r²SCAN run on amorphous In-Ga-Zn oxide (In:Ga:Zn = 1:3:6), O atom (bonded to 1 In, 1 Ga and 2 Zn; to 1 In, 1 Ga and 1 Zn without the defect; 2.96 Å from the defect) at an O vacancy (charge +2; the missing O was bonded to 1 In and 3 Zn; nearest metals Zn at 2.0 Å, Zn at 2.0 Å, In at 2.4 Å, Zn at 2.5 Å and Zn at 2.9 Å) (remark: not checked against measurements; a learned potential made the glass; without the cell's charged background, about 0.2 eV higher per unit of positive charge; with the core hole its sign may differ) finished: initial-state contribution to the O 1s binding energy shift from the average over O atoms in the defect-free film = 0.17 eV, change in the atom's initial-state O 1s binding energy on introducing the defect = 0.44 eV
r²SCAN run on amorphous In-Ga-Zn-O (In:Ga:Zn = 2:1:3), O atom (neighbours In at 2.16 Å (which has 6 O), In at 2.17 Å (6 O), In at 2.19 Å (5 O), In at 2.20 Å (5 O); 2.98 Å from the defect) at an O vacancy (charge +2; the missing O was bonded to 2 In and 2 Zn; nearest metals In at 2.3 Å, In at 2.6 Å, Zn at 2.7 Å, Zn at 3.0 Å and Zn at 3.1 Å) (remark: not checked against measurements; a learned potential made the glass; without the cell's charged background, about 0.2 eV higher per unit of positive charge; with the core hole its sign may differ) finished: initial-state contribution to the O 1s binding energy shift from the average over O atoms in the defect-free film = 0.75 eV, change in the atom's initial-state O 1s binding energy on introducing the defect = 0.59 eV
r²SCAN run on amorphous In-Ga-Zn-O (In:Ga:Zn = 1:1:2), O atom (bonded to 1 In, 1 Ga and 2 Zn; 3.23 Å from the defect) at interstitial H (charge +1; as a hydroxyl; nearest metals Zn at 2.4 Å, Zn at 2.6 Å, Zn at 2.8 Å, Ga at 2.9 Å and In at 3.0 Å) (remark: not checked against measurements; a learned potential made the glass; includes a lasting rearrangement of the glass; without the cell's charged background, about 0.2 eV higher per unit of positive charge; with the core hole its sign may differ) finished: initial-state contribution to the O 1s binding energy shift from the average over O atoms in the defect-free film = 0.35 eV, change in the atom's initial-state O 1s binding energy on introducing the defect = -0.12 eV
r²SCAN run on Ga-Zn-O in the amorphous phase (Ga:Zn at. ratio 1:2), O atom (bonded to 2 Ga and 1 Zn; 3.83 Å from the defect) at interstitial H (charge +1; as a hydroxyl; nearest metals Ga at 2.4 Å, Zn at 2.5 Å, Zn at 2.5 Å, Zn at 2.7 Å and Zn at 2.7 Å) (remark: not checked against measurements; a learned potential made the glass; includes a lasting rearrangement of the glass; without the cell's charged background, about 0.2 eV higher per unit of positive charge; with the core hole its sign may differ) finished: initial-state contribution to the O 1s binding energy shift from the average over O atoms in the defect-free film = 0.26 eV, change in the atom's initial-state O 1s binding energy on introducing the defect = 0.11 eV
r²SCAN run on In-Ga-O in the amorphous phase (In:Ga at. ratio 1:5), O atom (neighbours Ga at 1.87 Å (which has 4 O), Ga at 1.90 Å (4 O), Ga at 2.03 Å (3 O); 2.57 Å from the defect) at an O vacancy holding one H (charge -1; as H on metal; the missing O was bonded to 1 In and 2 Ga; nearest metals In at 1.9 Å, Ga at 2.0 Å, Ga at 2.8 Å, Ga at 3.5 Å and Ga at 3.6 Å) (remark: not checked against measurements; a learned potential made the glass; it may ionize in a larger cell; metals trap two of the electrons, and in HSE06 such forms are almost never as stable as charge +1; without the cell's charged background, about 0.2 eV higher per unit of positive charge; with the core hole its sign may differ) finished: initial-state contribution to the O 1s binding energy shift from the average over O atoms in the defect-free film = -0.11 eV, change in the atom's initial-state O 1s binding energy on introducing the defect = 0.92 eV
r²SCAN run on In-Ga-O in the amorphous phase (In:Ga at. ratio 1:1), O atom (bonded to 1 In and 2 Ga; 3.78 Å from the defect) at interstitial H (charge -1; as H on metal; nearest metals In at 1.8 Å, In at 2.1 Å, Ga at 2.7 Å, In at 3.2 Å and Ga at 3.4 Å) (remark: not checked against measurements; a learned potential made the glass; usually not the lowest form at this charge; includes a lasting rearrangement of the glass; without the cell's charged background, about 0.2 eV higher per unit of positive charge; with the core hole its sign may differ) finished: initial-state contribution to the O 1s binding energy shift from the average over O atoms in the defect-free film = -0.21 eV, change in the atom's initial-state O 1s binding energy on introducing the defect = 0.14 eV
r²SCAN run on In-Zn-O in the amorphous phase (In:Zn at. ratio 5:1), O atom (bonded to 3 In and 1 Zn; to 3 In without the defect; 3.60 Å from the defect) at an O vacancy (charge +2; the missing O was bonded to 3 In; nearest metals In at 1.9 Å, In at 2.1 Å, In at 3.0 Å, In at 3.6 Å and In at 3.7 Å) (remark: not checked against measurements; a learned potential made the glass; includes a lasting rearrangement of the glass; without the cell's charged background, about 0.2 eV higher per unit of positive charge; with the core hole its sign may differ) finished: initial-state contribution to the O 1s binding energy shift from the average over O atoms in the defect-free film = 0.33 eV, change in the atom's initial-state O 1s binding energy on introducing the defect = 0.36 eV
r²SCAN run on reduced-density amorphous InGaZnO4 (ρ = 5.53 g cm⁻³), O atom (bonded to 1 Ga and 2 Zn; 3.92 Å from the defect) at an O vacancy holding two H (charge 0; as two H on metals; the missing O was bonded to 3 In and 1 Ga; nearest metals Ga at 1.9 Å, In at 2.3 Å, In at 2.4 Å, In at 2.8 Å and Zn at 3.3 Å) (remark: not checked against measurements; a learned potential made the glass; includes a lasting rearrangement of the glass; with the core hole its sign may differ) finished: initial-state contribution to the O 1s binding energy shift from the average over O atoms in the defect-free film = -0.25 eV, change in the atom's initial-state O 1s binding energy on introducing the defect = -0.19 eV
r²SCAN run on amorphous In-Ga-Zn-O (In:Ga:Zn = 10:1:1), O atom (bonded to 3 In; 1.79 Å from the defect) at interstitial H (charge +1; as a hydroxyl; nearest metals Zn at 2.5 Å, In at 2.8 Å, In at 2.9 Å, In at 2.9 Å and In at 3.0 Å) (remark: not checked against measurements; a learned potential made the glass; without the cell's charged background, about 0.2 eV higher per unit of positive charge; with the core hole its sign may differ) finished: initial-state contribution to the O 1s binding energy shift from the average over O atoms in the defect-free film = 0.22 eV, change in the atom's initial-state O 1s binding energy on introducing the defect = 0.39 eV
r²SCAN run on In-Zn-O in the amorphous phase (In:Zn at. ratio 1:2), O atom (bonded to 1 In and 3 Zn; 3.85 Å from the defect) at an O vacancy holding one H (charge -1; as H on metal; the missing O was bonded to 2 In and 2 Zn; nearest metals In at 1.9 Å, Zn at 2.1 Å, Zn at 2.1 Å, In at 2.2 Å and Zn at 3.5 Å) (remark: not checked against measurements; a learned potential made the glass; it may ionize in a larger cell; metals trap two of the electrons, and in HSE06 such forms are almost never as stable as charge +1; without the cell's charged background, about 0.2 eV higher per unit of positive charge; with the core hole its sign may differ) finished: initial-state contribution to the O 1s binding energy shift from the average over O atoms in the defect-free film = 0.17 eV, change in the atom's initial-state O 1s binding energy on introducing the defect = 0.03 eV
r²SCAN run on amorphous In-Ga-Zn oxide (In:Ga:Zn = 1:4:1), O atom (bonded to 2 In and 2 Ga; 3.02 Å from the defect) at an O vacancy holding one H (charge +1; as H on metal; the missing O was bonded to 1 In, 2 Ga and 1 Zn; nearest metals Ga at 1.8 Å, In at 2.3 Å, Ga at 2.8 Å, Zn at 2.9 Å and Zn at 3.2 Å) (remark: not checked against measurements; a learned potential made the glass; without the cell's charged background, about 0.2 eV higher per unit of positive charge; with the core hole its sign may differ) finished: initial-state contribution to the O 1s binding energy shift from the average over O atoms in the defect-free film = -0.01 eV, change in the atom's initial-state O 1s binding energy on introducing the defect = 0.14 eV
r²SCAN run on In-Ga-O in the amorphous phase (In:Ga at. ratio 3:1), O atom (bonded to 4 In; 3.75 Å from the defect) at an O vacancy (charge +2; the missing O was bonded to 4 In; nearest metals In at 2.2 Å, In at 2.4 Å, In at 2.7 Å, In at 2.7 Å and In at 3.3 Å) (remark: not checked against measurements; a learned potential made the glass; includes a lasting rearrangement of the glass; without the cell's charged background, about 0.2 eV higher per unit of positive charge; with the core hole its sign may differ) finished: initial-state contribution to the O 1s binding energy shift from the average over O atoms in the defect-free film = 0.23 eV, change in the atom's initial-state O 1s binding energy on introducing the defect = 0.19 eV
r²SCAN run on amorphous In-Ga-Zn oxide (In:Ga:Zn = 1:2:1), O atom (bonded to 2 In and 1 Ga; 3.83 Å from the defect) at an O vacancy holding one H (charge +1; as H on metal; the missing O was bonded to 1 In and 2 Ga; nearest metals Ga at 1.9 Å, In at 2.1 Å, Ga at 2.4 Å, Zn at 2.8 Å and In at 3.6 Å) (remark: not checked against measurements; a learned potential made the glass; without the cell's charged background, about 0.2 eV higher per unit of positive charge; with the core hole its sign may differ) finished: initial-state contribution to the O 1s binding energy shift from the average over O atoms in the defect-free film = -0.12 eV, change in the atom's initial-state O 1s binding energy on introducing the defect = 0.05 eV
r²SCAN run on amorphous In-Ga-Zn-O (In:Ga:Zn = 3:1:2), O atom (bonded to 1 Ga and 2 Zn; 2.80 Å from the defect) at interstitial H (charge -1; as a hydroxyl; nearest metals Zn at 2.6 Å, In at 2.8 Å, Ga at 2.8 Å, In at 2.8 Å and Zn at 2.9 Å) (remark: not checked against measurements; a learned potential made the glass; it may ionize in a larger cell; metals trap two of the electrons, and in HSE06 such forms are almost never as stable as charge +1; without the cell's charged background, about 0.2 eV higher per unit of positive charge; with the core hole its sign may differ) finished: initial-state contribution to the O 1s binding energy shift from the average over O atoms in the defect-free film = -0.20 eV, change in the atom's initial-state O 1s binding energy on introducing the defect = 0.06 eV
r²SCAN run on Ga-Zn-O in the amorphous phase (Ga:Zn at. ratio 1:5), O atom (bonded to 2 Ga and 2 Zn; 3.88 Å from the defect) at an O vacancy holding two H (charge +2; as one H on metal and a hydroxyl; the missing O was bonded to 1 Ga and 3 Zn; nearest metals Ga at 1.8 Å, Zn at 1.9 Å, Zn at 2.5 Å, Ga at 3.2 Å and Zn at 3.2 Å) (remark: not checked against measurements; a learned potential made the glass; without the cell's charged background, about 0.2 eV higher per unit of positive charge; with the core hole its sign may differ) finished: initial-state contribution to the O 1s binding energy shift from the average over O atoms in the defect-free film = 0.66 eV, change in the atom's initial-state O 1s binding energy on introducing the defect = -0.26 eV
r²SCAN run on Ga-Zn-O in the amorphous phase (Ga:Zn at. ratio 5:1), O atom (bonded to 3 Ga; 2.63 Å from the defect) at an O vacancy (charge +2; the missing O was bonded to 3 Ga; nearest metals Ga at 1.5 Å, Ga at 2.0 Å, Ga at 2.8 Å, Ga at 3.0 Å and Ga at 3.4 Å) (remark: not checked against measurements; a learned potential made the glass; without the cell's charged background, about 0.2 eV higher per unit of positive charge; with the core hole its sign may differ) finished: initial-state contribution to the O 1s binding energy shift from the average over O atoms in the defect-free film = -0.16 eV, change in the atom's initial-state O 1s binding energy on introducing the defect = 0.07 eV
r²SCAN run on In-Ga-O in the amorphous phase (In:Ga at. ratio 2:1), O atom (bonded to 3 In; 2.82 Å from the defect) at interstitial H (charge -1; as H on metal; nearest metals Ga at 1.7 Å, In at 1.9 Å, In at 2.9 Å, In at 3.2 Å and Ga at 3.6 Å) (remark: not checked against measurements; a learned potential made the glass; usually not the lowest form at this charge; without the cell's charged background, about 0.2 eV higher per unit of positive charge; with the core hole its sign may differ) finished: initial-state contribution to the O 1s binding energy shift from the average over O atoms in the defect-free film = -0.05 eV, change in the atom's initial-state O 1s binding energy on introducing the defect = 0.06 eV
r²SCAN run on amorphous In-Ga-Zn-O (In:Ga:Zn = 1:3:2), O atom (bonded to 1 In and 2 Zn; 2.84 Å from the defect) at an O vacancy holding one H (charge +1; as H on metal; the missing O was bonded to 2 In, 1 Ga and 1 Zn; nearest metals In at 2.0 Å, Zn at 2.1 Å, In at 2.4 Å, Ga at 3.0 Å and Ga at 3.3 Å) (remark: not checked against measurements; a learned potential made the glass; without the cell's charged background, about 0.2 eV higher per unit of positive charge; with the core hole its sign may differ) finished: initial-state contribution to the O 1s binding energy shift from the average over O atoms in the defect-free film = -0.26 eV, change in the atom's initial-state O 1s binding energy on introducing the defect = -0.02 eV
r²SCAN run on amorphous In-Ga-Zn-O (In:Ga:Zn = 2:1:2), O atom (bonded to 1 In, 1 Ga and 1 Zn; 3.72 Å from the defect) at an O vacancy holding two H (charge +2; as one H on metal and a hydroxyl; the missing O was bonded to 2 In and 1 Zn; nearest metals In at 1.8 Å, Zn at 2.5 Å, Zn at 2.7 Å, In at 2.8 Å and Zn at 3.2 Å) (remark: not checked against measurements; a learned potential made the glass; the structure isn't a minimum in HSE06; includes a lasting rearrangement of the glass; without the cell's charged background, about 0.2 eV higher per unit of positive charge; with the core hole its sign may differ) finished: initial-state contribution to the O 1s binding energy shift from the average over O atoms in the defect-free film = -0.17 eV, change in the atom's initial-state O 1s binding energy on introducing the defect = -0.13 eV
r²SCAN run on amorphous In-Ga-Zn-O (In:Ga:Zn = 2:1:1), O atom (bonded to 3 In; 2.65 Å from the defect) at an O vacancy holding one H (charge -1; as H on metal; the missing O was bonded to 1 In, 2 Ga and 1 Zn; nearest metals Ga at 1.6 Å, Ga at 1.6 Å, Zn at 2.1 Å, In at 2.1 Å and In at 3.7 Å) (remark: not checked against measurements; a learned potential made the glass; it may ionize in a larger cell; metals trap two of the electrons, and in HSE06 such forms are almost never as stable as charge +1; without the cell's charged background, about 0.2 eV higher per unit of positive charge; with the core hole its sign may differ) finished: initial-state contribution to the O 1s binding energy shift from the average over O atoms in the defect-free film = -0.23 eV, change in the atom's initial-state O 1s binding energy on introducing the defect = -0.13 eV
r²SCAN run on In-Zn-O in the amorphous phase (In:Zn at. ratio 2:1), O atom (bonded to 1 In and 2 Zn; 3.46 Å from the defect) at an O vacancy with one H 2.8 Å away (charge -1; as H on metal; the missing O was bonded to 3 In; the metals nearest to the vacant site are In at 1.4 Å, Zn at 2.0 Å, Zn at 2.4 Å, In at 2.5 Å and Zn at 3.2 Å) (remark: not checked against measurements; a learned potential made the glass; the structure isn't a minimum in HSE06; it may ionize in a larger cell; metals trap two of the electrons, and in HSE06 such forms are almost never as stable as charge +1; without the cell's charged background, about 0.2 eV higher per unit of positive charge; with the core hole its sign may differ) finished: initial-state contribution to the O 1s binding energy shift from the average over O atoms in the defect-free film = -0.11 eV, change in the atom's initial-state O 1s binding energy on introducing the defect = 0.18 eV
r²SCAN run on amorphous In-Ga-Zn oxide (In:Ga:Zn = 4:1:1), O atom (bonded to 3 In; 3.03 Å from the defect) at an O vacancy (charge 0; the missing O was bonded to 4 In; nearest metals In at 1.9 Å, In at 2.2 Å, In at 2.3 Å, In at 2.7 Å and In at 3.9 Å) (remark: not checked against measurements; a learned potential made the glass; with the core hole its sign may differ) finished: initial-state contribution to the O 1s binding energy shift from the average over O atoms in the defect-free film = -0.17 eV, change in the atom's initial-state O 1s binding energy on introducing the defect = 0.11 eV
r²SCAN run on In2O3 (amorphous), O atom (of a hydroxyl; neighbours In at 2.22 Å (which has 6 O), In at 2.25 Å (6 O), In at 2.27 Å (6 O); H at 0.985 Å; 0.98 Å from the defect) at interstitial H (charge +1; as a hydroxyl; nearest metals In at 2.4 Å, In at 2.7 Å, In at 2.8 Å, In at 2.9 Å and In at 3.7 Å) (remark: not checked against measurements; a learned potential made the glass; without the cell's charged background, about 0.2 eV higher per unit of positive charge; with the core hole its sign may differ) finished: initial-state contribution to the O 1s binding energy shift from the average over O atoms in the defect-free film = 0.94 eV, change in the atom's initial-state O 1s binding energy on introducing the defect = 1.63 eV
r²SCAN run on amorphous In-Ga-Zn oxide (In:Ga:Zn = 4:2:3), O atom (neighbours Ga at 1.81 Å (which has 4 O), Zn at 1.91 Å (4 O), In at 2.24 Å (5 O); 3.52 Å from the defect) at an O vacancy holding one H (charge -1; as H on metal; the missing O was bonded to 2 In and 2 Zn; nearest metals In at 1.7 Å, In at 2.1 Å, Zn at 2.3 Å, Zn at 2.3 Å and In at 3.2 Å) (remark: not checked against measurements; a learned potential made the glass; metals trap two of the electrons, and in HSE06 such forms are almost never as stable as charge +1; without the cell's charged background, about 0.2 eV higher per unit of positive charge; with the core hole its sign may differ) finished: initial-state contribution to the O 1s binding energy shift from the average over O atoms in the defect-free film = -0.30 eV, change in the atom's initial-state O 1s binding energy on introducing the defect = -0.73 eV
r²SCAN run on amorphous In-Ga-Zn oxide (In:Ga:Zn = 3:2:1), O atom (bonded to 2 Ga and 1 Zn; 3.20 Å from the defect) at interstitial H (charge -1; as a hydroxyl; nearest metals Ga at 2.3 Å, Ga at 2.6 Å, Zn at 2.6 Å, Ga at 2.7 Å and In at 2.9 Å) (remark: not checked against measurements; a learned potential made the glass; it may ionize in a larger cell; metals trap two of the electrons, and in HSE06 such forms are almost never as stable as charge +1; without the cell's charged background, about 0.2 eV higher per unit of positive charge; with the core hole its sign may differ) finished: initial-state contribution to the O 1s binding energy shift from the average over O atoms in the defect-free film = 0.56 eV, change in the atom's initial-state O 1s binding energy on introducing the defect = 0.10 eV
r²SCAN run on amorphous In-Ga-Zn oxide (In:Ga:Zn = 3:1:1), O atom (bonded to 3 In and 1 Zn; 2.84 Å from the defect) at an O vacancy (charge 0; the missing O was bonded to 2 In and 2 Zn; nearest metals Zn at 1.6 Å, Zn at 1.8 Å, In at 1.8 Å, In at 2.5 Å and Zn at 3.7 Å) (remark: not checked against measurements; a learned potential made the glass; with the core hole its sign may differ) finished: initial-state contribution to the O 1s binding energy shift from the average over O atoms in the defect-free film = -0.03 eV, change in the atom's initial-state O 1s binding energy on introducing the defect = 0.02 eV
r²SCAN run on amorphous In-Ga-Zn-O (In:Ga:Zn = 2:3:1), O atom (bonded to 2 In and 1 Ga; 3.19 Å from the defect) at interstitial H (charge +1; as a hydroxyl; nearest metals Ga at 2.4 Å, Ga at 2.7 Å, Ga at 2.7 Å, Ga at 3.4 Å and In at 3.5 Å) (remark: not checked against measurements; a learned potential made the glass; without the cell's charged background, about 0.2 eV higher per unit of positive charge; with the core hole its sign may differ) finished: initial-state contribution to the O 1s binding energy shift from the average over O atoms in the defect-free film = 0.34 eV, change in the atom's initial-state O 1s binding energy on introducing the defect = -0.01 eV
r²SCAN run on amorphous In-Ga-Zn oxide (In:Ga:Zn = 5:1:6), O atom (bonded to 1 In, 1 Ga and 1 Zn; 2.81 Å from the defect) at an O vacancy holding two H (charge 0; as two H on metals; the missing O was bonded to 4 Zn; nearest metals Zn at 1.9 Å, Zn at 1.9 Å, Zn at 1.9 Å, Zn at 2.2 Å and Ga at 3.5 Å) (remark: not checked against measurements; a learned potential made the glass; with the core hole its sign may differ) finished: initial-state contribution to the O 1s binding energy shift from the average over O atoms in the defect-free film = 0.54 eV, change in the atom's initial-state O 1s binding energy on introducing the defect = 0.10 eV
r²SCAN run on In-Zn-O in the amorphous phase (In:Zn at. ratio 1:5), O atom (bonded to 4 Zn; 3.02 Å from the defect) at an O vacancy holding one H (charge -1; as H on metal; the missing O was bonded to 4 Zn; nearest metals Zn at 1.9 Å, Zn at 1.9 Å, Zn at 2.0 Å, Zn at 2.5 Å and In at 3.0 Å) (remark: not checked against measurements; a learned potential made the glass; it may ionize in a larger cell; metals trap two of the electrons, and in HSE06 such forms are almost never as stable as charge +1; without the cell's charged background, about 0.2 eV higher per unit of positive charge; with the core hole its sign may differ) finished: initial-state contribution to the O 1s binding energy shift from the average over O atoms in the defect-free film = 0.51 eV, change in the atom's initial-state O 1s binding energy on introducing the defect = 0.19 eV
r²SCAN run on Ga-Zn-O in the amorphous phase (Ga:Zn at. ratio 2:1), O atom (bonded to 3 Ga; 2.88 Å from the defect) at an O vacancy holding one H (charge +1; as H on metal; the missing O was bonded to 2 Ga and 1 Zn; nearest metals Ga at 2.1 Å, Zn at 2.4 Å, Ga at 2.5 Å, Ga at 2.6 Å and Zn at 3.2 Å) (remark: not checked against measurements; a learned potential made the glass; without the cell's charged background, about 0.2 eV higher per unit of positive charge; with the core hole its sign may differ) finished: initial-state contribution to the O 1s binding energy shift from the average over O atoms in the defect-free film = 0.59 eV, change in the atom's initial-state O 1s binding energy on introducing the defect = 0.02 eV
r²SCAN run on In-Zn-O in the amorphous phase (In:Zn at. ratio 1:3), O atom (bonded to 2 In and 2 Zn; 3.76 Å from the defect) at interstitial H (charge +1; as a hydroxyl; nearest metals Zn at 2.3 Å, Zn at 2.4 Å, In at 2.6 Å, In at 2.8 Å and In at 2.9 Å) (remark: not checked against measurements; a learned potential made the glass; without the cell's charged background, about 0.2 eV higher per unit of positive charge; with the core hole its sign may differ) finished: initial-state contribution to the O 1s binding energy shift from the average over O atoms in the defect-free film = 0.22 eV, change in the atom's initial-state O 1s binding energy on introducing the defect = 0.04 eV
r²SCAN run on Ga-Zn-O in the amorphous phase (Ga:Zn at. ratio 1:1), O atom (bonded to 3 Ga; 2.21 Å from the defect) at an O vacancy holding one H (charge +1; as H on metal; the missing O was bonded to 2 Ga and 1 Zn; nearest metals Ga at 1.5 Å, Ga at 2.1 Å, Zn at 2.3 Å, Ga at 3.3 Å and Ga at 3.4 Å) (remark: not checked against measurements; a learned potential made the glass; without the cell's charged background, about 0.2 eV higher per unit of positive charge; with the core hole its sign may differ) finished: initial-state contribution to the O 1s binding energy shift from the average over O atoms in the defect-free film = 0.70 eV, change in the atom's initial-state O 1s binding energy on introducing the defect = 0.42 eV